First-principles data

DFT-HSE06 gives a vacancy of In in InGaZnO4 (space group P2/m) (Ga and Zn ordered in rows, charge 0, spin 1/2, on the In site with 6 O at a mean 2.19 Å, about C1 symmetry) (remark: the state is in doubt) a total spin population on the Ga atoms of 0.00 electrons, a total spin population on the In atoms of 0.00 electrons, a total spin population on the O atoms of 1.00 electrons and a total spin population on the Zn atoms of 0.00 electrons.